| Compound | Symmetry | System | Theory | Result |
|---|---|---|---|---|
| NiP3 | Im-3 | neutral P interstitial, 32-atom cell | GGA-PBEsol | greatest distance moved by any host atom 0.119 angstrom |
| SrCu2Sb2 (strontium copper antimonide) | P4/nmm | (1 0 0)-oriented surface, 9.1 Å film | PBEsol+D3(BJ) | E_vac − E_F 4.06 eV |